## orthorhombic Hf₂SnO₆ (space group Immm)
GGA-PBE results
crystallographic density D_x: 9.540 g cm⁻³
average nearest-neighbor distance: 2.195 Å
lattice parameter a: 3.565 Å
b: 5.101 Å
lattice parameter c: 10.95 Å
average Sn-site bond length (8 nearest neighbors): 2.217 Å